Simulation summary

Calculations on GeSi7 (space group Pm, No. 6) (+4.5% shear strain between [010] and [100]) with PBEsol yield a strain energy of 5.957 meV atom⁻¹ and a tangential stress of 2.081 GPa.

Calculations on WAs2O7 (space group P2_1/c, No. 14) (+1.6% biaxial strain in the (010) plane) with LDA yield a strain energy of 2.181 meV atom⁻¹ and a mean biaxial stress (tension positive) of 1.604 GPa.

Calculations on WCo3PtNi3 (space group P-4m2) (+1% uniaxial strain along [110]) with CHGNet 0.3.0 (machine-learned potential) yield a strain energy of 0.491 meV atom⁻¹ and a uniaxial normal stress (compression negative) of 1.425 GPa.

With PET-OMAD-S+D3(BJ) (machine-learned potential), we obtain for clinocervantite (SbO2) (+1.5% uniaxial strain along [100]) a strain energy of 1.875 meV atom⁻¹ and a uniaxial normal stress (compression negative) of 3.212 GPa.

Calculations on ScInN2 (space group P-3m1) (-1.2% uniaxial strain along [0001]) with PBE yield a strain energy of 1.872 meV atom⁻¹ and a uniaxial normal stress (compression negative) of -3.885 GPa.

Calculations on cubic GaAs (+4.5% shear strain between [110] and [001]) with r²SCAN+D3(BJ) yield a strain energy of 8.625 meV atom⁻¹ and a tangential stress of 2.736 GPa.

Calculations on cesium gold selenide (CsAuSe) (space group Cmcm, No. 63) (+2.25% biaxial strain in the (001) plane) with MACE-MPA-0 (machine-learned potential) yield a strain energy of 2.083 meV atom⁻¹ and a mean biaxial stress (tension positive) of 0.355 GPa.

Calculations on MgSiO3 (space group C2/m) (-1.5% biaxial strain in the (100) plane) with LDA yield a strain energy of 5.434 meV atom⁻¹ and a mean biaxial stress (tension positive) of -5.787 GPa.

Calculations on 6H-ZnS (space group P63mc) (-4.5% uniaxial strain along [0001]) with Stillinger-Weber (force field) yield a strain energy of 9.882 meV atom⁻¹ and a uniaxial normal stress (compression negative) of -3.877 GPa.

With rigid-ion Morse (force field), we obtain for ZrGeSi2O8 (space group C2) (-3% biaxial strain in the (100) plane) a strain energy of 1.050 meV atom⁻¹ and a mean biaxial stress (tension positive) of -0.371 GPa.

Calculations on intermetallic CoNi3Al4 (space group Im-3m, No. 229) (+1% biaxial strain in the (001) plane) with MEAM (force field) yield a strain energy of -0.845 meV atom⁻¹ and a mean biaxial stress (tension positive) of -1.213 GPa.

Calculations on potassium palladium chloride (K2PdCl4) (space group P4/mmm, No. 123) (-0.75% biaxial strain in the (001) plane) with r2SCAN yield a strain energy of 0.512 meV atom⁻¹ and a mean biaxial stress (tension positive) of -0.263 GPa.

With PBE, we obtain for cuprite (Cu2O) (+1.5% uniaxial strain along [110]) a strain energy of 0.247 meV atom⁻¹ and a uniaxial normal stress (compression negative) of 0.322 GPa.

With MACE-MPA-0 (machine-learned potential), we obtain for intermetallic Fe2PtNi (space group P4mm, No. 99) (+1% uniaxial strain along [001]) a strain energy of 0.817 meV atom⁻¹ and a uniaxial normal stress (compression negative) of 2.045 GPa.

With PBE, we obtain for magnesium zinc oxide (Mg3ZnO4) (space group Pm-3m, No. 221) (+2% biaxial strain in the (001) plane, other dimensions held) a strain energy of 7.746 meV atom⁻¹ and a mean biaxial stress (tension positive) of 6.370 GPa.

Calculations on ZnTe (space group F-43m) (+2.4% biaxial strain in the (001) plane) with bond-order (force field) yield a strain energy of 5.858 meV atom⁻¹ and a mean biaxial stress (tension positive) of 1.343 GPa.

Calculations on aluminum gallium arsenide (Al2GaAs3) (space group I-4m2, No. 119) (+3% biaxial strain in the (110) plane, other dimensions held) with GFN1-xTB (tight binding) yield a strain energy of 15.87 meV atom⁻¹ and a mean biaxial stress (tension positive) of 3.442 GPa.

Calculations on Y3C2Br (space group P-3m1, No. 164) (+0.75% biaxial strain in the (0001) plane) with PET-OMat-S (machine-learned potential) yield a strain energy of 1.337 meV atom⁻¹ and a mean biaxial stress (tension positive) of 1.439 GPa.

With PBEsol, we obtain for ScCu2InO4 (space group P-3m1) (+1.5% biaxial strain in the (0001) plane) a strain energy of 2.750 meV atom⁻¹.

With SevenNet-0 (machine-learned potential), we obtain for an atomically thin sheet of GeS (+0.75% uniaxial strain along a shortest lattice vector) a strain energy of 0.092 meV atom⁻¹ and a 2D uniaxial stress σ (positive in tension) of 0.098 N/m.

Calculations on rock-salt LiCl (+0.8% biaxial strain in the (110) plane) with PET-OMAD-S (machine-learned potential) yield a strain energy of 0.471 meV atom⁻¹ and a mean biaxial stress (tension positive) of 0.563 GPa.

Calculations on GeSi5N8 (space group Pm, No. 6) (+2.4% uniaxial strain along [001], other dimensions held) with MACE-MPA-0 (machine-learned potential) yield a strain energy of 7.650 meV atom⁻¹ and a uniaxial normal stress (compression negative) of 9.242 GPa.

Calculations on ZrSiS (space group P4/nmm, No. 129) (-0.8% biaxial strain in the (110) plane) with r2SCAN yield a strain energy of 2.077 meV atom⁻¹ and a mean biaxial stress (tension positive) of -2.500 GPa.

With PBE, we obtain for V2ScK2CsO8 (space group P-3m1, No. 164) (-3% uniaxial strain along [11-20], other dimensions held) a strain energy of 6.554 meV atom⁻¹ and a uniaxial normal stress (compression negative) of -4.038 GPa.

With MEAM (force field), we obtain for NiCu4 (space group C2/m) (+0.5% biaxial strain in the (100) plane) a strain energy of 0.428 meV atom⁻¹ and a mean biaxial stress (tension positive) of 1.189 GPa.

Calculations on In3Ga2AlN6 (space group P3m1) (+1.5% shear strain between [11-20] and [1-100]) with PBEsol yield a strain energy of 0.681 meV atom⁻¹ and a tangential stress of 1.101 GPa.

With PBE+D3(BJ), we obtain for Al4B4N4As3P (space group P-6m2, No. 187) (+4.5% biaxial strain in the (0001) plane) (remark: doubtful) a strain energy of 92.48 meV atom⁻¹.

With MACE-MPA-0 (machine-learned potential), we obtain for TaW2 (space group Fmmm) (+2.4% uniaxial strain along [001], other dimensions held) a strain energy of 13.25 meV atom⁻¹ and a uniaxial normal stress (compression negative) of 10.20 GPa.

With MACE-MPA-0 (machine-learned potential), we obtain for pyrochlore In2Ge2O7 (+1% biaxial strain in the (110) plane) a strain energy of 1.935 meV atom⁻¹ and a mean biaxial stress (tension positive) of 2.798 GPa.

With PET-OMat-S (machine-learned potential), we obtain for yttrium scandium indium nitride (Y2ScInN4) (space group R3m, No. 160) (-0.5% biaxial strain in the (11-20) plane) a strain energy of 0.767 meV atom⁻¹ and a mean biaxial stress (tension positive) of -1.781 GPa.

With MS2, we obtain for cesium potassium chloride (CsKCl2) (space group R-3m, No. 166) (-0.5% biaxial strain in the (0001) plane) a strain energy of 0.225 meV atom⁻¹ and a mean biaxial stress (tension positive) of -0.102 GPa.

With PBEsol, we obtain for NiRuGeSi (space group P2_1, No. 4) (+1% uniaxial strain along [010], other dimensions held) a strain energy of 1.134 meV atom⁻¹ and a uniaxial normal stress (compression negative) of 2.992 GPa.